When an isolated pair of neutral Hf and W atoms (lowest electronic state found, classical scattering by the repulsive part of the potential, by centre-of-mass energy) is calculated with scalar-relativistic LDA (remark: not checked against measurements), the elastic momentum-transfer cross section Q_m at 100 eV is 4.86 Å², the elastic momentum-transfer cross section Q_m at 300 eV is 3.37 Å², the elastic momentum-transfer cross section Q_m at 1000 eV is 2.08 Å² and the elastic momentum-transfer cross section Q_m at 3000 eV is 1.24 Å².
When an isolated pair of neutral K and Cu atoms (lowest electronic state found, classical scattering by the repulsive part of the potential, by centre-of-mass energy) is calculated with scalar-relativistic ωB97M-V (remark: not checked against measurements), the elastic momentum-transfer cross section Q_m at 100 eV is 3.19 Å², the elastic momentum-transfer cross section Q_m at 300 eV is 1.88 Å², the elastic momentum-transfer cross section Q_m at 1000 eV is 1.00 Å² and the elastic momentum-transfer cross section Q_m at 3000 eV is 0.492 Å².
We ran scalar-relativistic CCSD(T) on an isolated pair of neutral H and S atoms (lowest electronic state found, classical scattering by the repulsive part of the potential, by centre-of-mass energy) (remark: not checked against measurements) and found that its elastic momentum-transfer cross section Q_m at 100 eV is 0.737 Å², its elastic momentum-transfer cross section Q_m at 300 eV is 0.285 Å², its elastic momentum-transfer cross section Q_m at 1000 eV is 0.0786 Å² and its elastic momentum-transfer cross section Q_m at 3000 eV is 0.0201 Å².
We ran scalar-relativistic LDA on an isolated neutral Sc–Au atom pair (lowest electronic state found, classical scattering, repulsive part of the potential, vs. center-of-mass energy) (remark: not checked against measurements) and found that its elastic momentum-transfer cross section Q_m at 100 eV is 4.28 Å², its elastic momentum-transfer cross section Q_m at 300 eV is 2.74 Å², its elastic momentum-transfer cross section Q_m at 1000 eV is 1.55 Å² and its elastic momentum-transfer cross section Q_m at 3000 eV is 0.826 Å².
We ran scalar-relativistic r2SCAN on an isolated neutral Be–Al atom pair (lowest electronic state found, classical scattering, repulsive part of the potential, vs. center-of-mass energy) (remark: not checked against measurements) and found that its elastic momentum-transfer cross section Q_m at 100 eV is 1.54 Å², its elastic momentum-transfer cross section Q_m at 300 eV is 0.732 Å², its elastic momentum-transfer cross section Q_m at 1000 eV is 0.266 Å² and its elastic momentum-transfer cross section Q_m at 3000 eV is 0.0832 Å².
When an isolated neutral Zn–Hg atom pair (lowest electronic state found, classical scattering, repulsive part of the potential, vs. center-of-mass energy) is calculated with scalar-relativistic Hartree-Fock (remark: not checked against measurements), the elastic momentum-transfer cross section Q_m at 100 eV is 4.81 Å², the elastic momentum-transfer cross section Q_m at 300 eV is 3.08 Å², the elastic momentum-transfer cross section Q_m at 1000 eV is 1.71 Å² and the elastic momentum-transfer cross section Q_m at 3000 eV is 0.956 Å².
When an isolated pair of neutral Ru and W atoms (lowest electronic state found, classical scattering by the repulsive part of the potential, by centre-of-mass energy) is calculated with scalar-relativistic PBE0 (remark: not checked against measurements), the elastic momentum-transfer cross section Q_m at 100 eV is 4.67 Å², the elastic momentum-transfer cross section Q_m at 300 eV is 3.21 Å², the elastic momentum-transfer cross section Q_m at 1000 eV is 1.93 Å² and the elastic momentum-transfer cross section Q_m at 3000 eV is 1.09 Å².
We ran scalar-relativistic PBE0 on an isolated neutral Ca–Ru atom pair (lowest electronic state found, classical scattering, repulsive part of the potential, vs. center-of-mass energy) (remark: not checked against measurements) and found that its elastic momentum-transfer cross section Q_m at 100 eV is 3.74 Å², its elastic momentum-transfer cross section Q_m at 300 eV is 2.38 Å², its elastic momentum-transfer cross section Q_m at 1000 eV is 1.32 Å² and its elastic momentum-transfer cross section Q_m at 3000 eV is 0.654 Å².
When an isolated pair of neutral K and Ir atoms (lowest electronic state found, classical scattering by the repulsive part of the potential, by centre-of-mass energy) is calculated with scalar-relativistic PBE0 (remark: not checked against measurements), the elastic momentum-transfer cross section Q_m at 100 eV is 4.14 Å², the elastic momentum-transfer cross section Q_m at 300 eV is 2.65 Å², the elastic momentum-transfer cross section Q_m at 1000 eV is 1.48 Å² and the elastic momentum-transfer cross section Q_m at 3000 eV is 0.772 Å².
When an isolated pair of neutral Li and Mo atoms (lowest electronic state found, classical scattering by the repulsive part of the potential, by centre-of-mass energy) is calculated with scalar-relativistic r2SCAN (remark: not checked against measurements), the elastic momentum-transfer cross section Q_m at 100 eV is 1.98 Å², the elastic momentum-transfer cross section Q_m at 300 eV is 1.02 Å², the elastic momentum-transfer cross section Q_m at 1000 eV is 0.441 Å² and the elastic momentum-transfer cross section Q_m at 3000 eV is 0.167 Å².
We ran scalar-relativistic PBE0 on an isolated pair of neutral Mg and Sb atoms (lowest electronic state found, classical scattering by the repulsive part of the potential, by centre-of-mass energy) (remark: not checked against measurements; the basis may hold a barely bound electron too tightly) and found that its elastic momentum-transfer cross section Q_m at 3000 eV is 0.537 Å².
We ran scalar-relativistic PBE0 on an isolated neutral C–Sc atom pair (lowest electronic state found, classical scattering, repulsive part of the potential, vs. center-of-mass energy) (remark: not checked against measurements) and found that its elastic momentum-transfer cross section Q_m at 100 eV is 1.91 Å², its elastic momentum-transfer cross section Q_m at 300 eV is 1.10 Å², its elastic momentum-transfer cross section Q_m at 1000 eV is 0.468 Å² and its elastic momentum-transfer cross section Q_m at 3000 eV is 0.184 Å².
We ran scalar-relativistic MP2 on an isolated neutral Al–I atom pair (lowest electronic state found, classical scattering, repulsive part of the potential, vs. center-of-mass energy) (remark: not checked against measurements) and found that its elastic momentum-transfer cross section Q_m at 100 eV is 4.18 Å² and its elastic momentum-transfer cross section Q_m at 300 eV is 2.42 Å².
We ran scalar-relativistic ωB97M-V on an isolated neutral Y–Rh atom pair (lowest electronic state found, classical scattering, repulsive part of the potential, vs. center-of-mass energy) (remark: not checked against measurements) and found that its elastic momentum-transfer cross section Q_m at 100 eV is 4.45 Å², its elastic momentum-transfer cross section Q_m at 300 eV is 2.99 Å², its elastic momentum-transfer cross section Q_m at 1000 eV is 1.74 Å² and its elastic momentum-transfer cross section Q_m at 3000 eV is 0.915 Å².
When an isolated pair of neutral La and Au atoms (lowest electronic state found, classical scattering by the repulsive part of the potential, by centre-of-mass energy) is calculated with scalar-relativistic MP2 (remark: not checked against measurements), the elastic momentum-transfer cross section Q_m at 100 eV is 5.71 Å², the elastic momentum-transfer cross section Q_m at 300 eV is 3.84 Å², the elastic momentum-transfer cross section Q_m at 1000 eV is 2.29 Å² and the elastic momentum-transfer cross section Q_m at 3000 eV is 1.29 Å².
We ran scalar-relativistic MP2 on an isolated neutral I–Xe atom pair (lowest electronic state found, classical scattering, repulsive part of the potential, vs. center-of-mass energy) (remark: not checked against measurements) and found that its elastic momentum-transfer cross section Q_m at 100 eV is 6.59 Å² and its elastic momentum-transfer cross section Q_m at 300 eV is 4.03 Å².
When an isolated neutral Sb–La atom pair (lowest electronic state found, classical scattering, repulsive part of the potential, vs. center-of-mass energy) is calculated with scalar-relativistic CCSD(T) (remark: not checked against measurements; less sure, as one determinant describes the pair poorly), the elastic momentum-transfer cross section Q_m at 1000 eV is 2.15 Å² and the elastic momentum-transfer cross section Q_m at 3000 eV is 1.14 Å².
We ran scalar-relativistic PBE0 on an isolated neutral Zn–Re atom pair (lowest electronic state found, classical scattering, repulsive part of the potential, vs. center-of-mass energy) (remark: not checked against measurements) and found that its elastic momentum-transfer cross section Q_m at 100 eV is 4.42 Å², its elastic momentum-transfer cross section Q_m at 300 eV is 2.82 Å², its elastic momentum-transfer cross section Q_m at 1000 eV is 1.62 Å² and its elastic momentum-transfer cross section Q_m at 3000 eV is 0.916 Å².
We ran scalar-relativistic CCSD(T) on an isolated pair of neutral Be and P atoms (lowest electronic state found, classical scattering by the repulsive part of the potential, by centre-of-mass energy) (remark: not checked against measurements) and found that its elastic momentum-transfer cross section Q_m at 100 eV is 1.63 Å², its elastic momentum-transfer cross section Q_m at 300 eV is 0.774 Å², its elastic momentum-transfer cross section Q_m at 1000 eV is 0.300 Å² and its elastic momentum-transfer cross section Q_m at 3000 eV is 0.0970 Å².
We ran scalar-relativistic CCSD(T) on an isolated neutral Mg–W atom pair (lowest electronic state found, classical scattering, repulsive part of the potential, vs. center-of-mass energy) (remark: not checked against measurements) and found that its elastic momentum-transfer cross section Q_m at 100 eV is 3.85 Å².
We ran scalar-relativistic ωB97M-V on an isolated neutral Cs–Os atom pair (lowest electronic state found, classical scattering, repulsive part of the potential, vs. center-of-mass energy) (remark: not checked against measurements) and found that its elastic momentum-transfer cross section Q_m at 100 eV is 5.76 Å², its elastic momentum-transfer cross section Q_m at 300 eV is 3.82 Å², its elastic momentum-transfer cross section Q_m at 1000 eV is 2.22 Å² and its elastic momentum-transfer cross section Q_m at 3000 eV is 1.25 Å².
When an isolated neutral Li–V atom pair (lowest electronic state found, classical scattering, repulsive part of the potential, vs. center-of-mass energy) is calculated with scalar-relativistic LDA (remark: not checked against measurements), the elastic momentum-transfer cross section Q_m at 100 eV is 1.52 Å², the elastic momentum-transfer cross section Q_m at 300 eV is 0.734 Å², the elastic momentum-transfer cross section Q_m at 1000 eV is 0.294 Å² and the elastic momentum-transfer cross section Q_m at 3000 eV is 0.106 Å².
We ran scalar-relativistic CCSD(T) on an isolated neutral Ru–Ag atom pair (lowest electronic state found, classical scattering, repulsive part of the potential, vs. center-of-mass energy) (remark: not checked against measurements; less sure, as one determinant describes the pair poorly) and found that its elastic momentum-transfer cross section Q_m at 3000 eV is 1.01 Å².
When an isolated neutral Se–Pd atom pair (lowest electronic state found, classical scattering, repulsive part of the potential, vs. center-of-mass energy) is calculated with scalar-relativistic MP2 (remark: not checked against measurements), the elastic momentum-transfer cross section Q_m at 100 eV is 4.42 Å², the elastic momentum-transfer cross section Q_m at 300 eV is 2.91 Å², the elastic momentum-transfer cross section Q_m at 1000 eV is 1.61 Å² and the elastic momentum-transfer cross section Q_m at 3000 eV is 0.846 Å².
When an isolated pair of neutral Ga and Au atoms (lowest electronic state found, classical scattering by the repulsive part of the potential, by centre-of-mass energy) is calculated with scalar-relativistic CCSD(T) (remark: not checked against measurements), the elastic momentum-transfer cross section Q_m at 100 eV is 4.72 Å² and the elastic momentum-transfer cross section Q_m at 300 eV is 3.07 Å².
We ran scalar-relativistic ωB97M-V on an isolated neutral Nb–Pd atom pair (lowest electronic state found, classical scattering, repulsive part of the potential, vs. center-of-mass energy) (remark: not checked against measurements) and found that its elastic momentum-transfer cross section Q_m at 100 eV is 4.58 Å², its elastic momentum-transfer cross section Q_m at 300 eV is 3.04 Å², its elastic momentum-transfer cross section Q_m at 1000 eV is 1.78 Å² and its elastic momentum-transfer cross section Q_m at 3000 eV is 0.956 Å².
When an isolated neutral Kr–Sn atom pair (lowest electronic state found, classical scattering, repulsive part of the potential, vs. center-of-mass energy) is calculated with scalar-relativistic r2SCAN (remark: not checked against measurements), the elastic momentum-transfer cross section Q_m at 100 eV is 5.24 Å², the elastic momentum-transfer cross section Q_m at 300 eV is 3.21 Å², the elastic momentum-transfer cross section Q_m at 1000 eV is 1.79 Å² and the elastic momentum-transfer cross section Q_m at 3000 eV is 0.931 Å².
We ran scalar-relativistic ωB97M-V on an isolated neutral Na–I atom pair (lowest electronic state found, classical scattering, repulsive part of the potential, vs. center-of-mass energy) (remark: not checked against measurements) and found that its elastic momentum-transfer cross section Q_m at 100 eV is 3.73 Å², its elastic momentum-transfer cross section Q_m at 300 eV is 2.23 Å², its elastic momentum-transfer cross section Q_m at 1000 eV is 1.11 Å² and its elastic momentum-transfer cross section Q_m at 3000 eV is 0.521 Å².
When an isolated neutral Fe–Co atom pair (lowest electronic state found, classical scattering, repulsive part of the potential, vs. center-of-mass energy) is calculated with scalar-relativistic MP2 (remark: not checked against measurements; less sure, as one determinant describes the pair poorly; far from CCSD(T), as second order isn't enough), the elastic momentum-transfer cross section Q_m at 100 eV is 2.93 Å², the elastic momentum-transfer cross section Q_m at 300 eV is 1.89 Å², the elastic momentum-transfer cross section Q_m at 1000 eV is 1.03 Å² and the elastic momentum-transfer cross section Q_m at 3000 eV is 0.551 Å².
When an isolated neutral P–Sr atom pair (lowest electronic state found, classical scattering, repulsive part of the potential, vs. center-of-mass energy) is calculated with scalar-relativistic MP2 (remark: not checked against measurements), the elastic momentum-transfer cross section Q_m at 100 eV is 4.05 Å², the elastic momentum-transfer cross section Q_m at 300 eV is 2.35 Å², the elastic momentum-transfer cross section Q_m at 1000 eV is 1.11 Å² and the elastic momentum-transfer cross section Q_m at 3000 eV is 0.522 Å².
When an isolated neutral Ru–Xe atom pair (lowest electronic state found, classical scattering, repulsive part of the potential, vs. center-of-mass energy) is calculated with scalar-relativistic ωB97M-V (remark: not checked against measurements), the elastic momentum-transfer cross section Q_m at 100 eV is 5.51 Å², the elastic momentum-transfer cross section Q_m at 300 eV is 3.55 Å², the elastic momentum-transfer cross section Q_m at 1000 eV is 1.98 Å² and the elastic momentum-transfer cross section Q_m at 3000 eV is 1.07 Å².
When a single gas-phase pair of neutral Sc atoms (lowest electronic state found, classical scattering, repulsive part of the potential, vs. center-of-mass energy) is calculated with scalar-relativistic MP2 (remark: not checked against measurements; far from CCSD(T), as second order isn't enough), the elastic momentum-transfer cross section Q_m at 100 eV is 3.35 Å², the elastic momentum-transfer cross section Q_m at 300 eV is 1.93 Å², the elastic momentum-transfer cross section Q_m at 1000 eV is 0.966 Å² and the elastic momentum-transfer cross section Q_m at 3000 eV is 0.444 Å².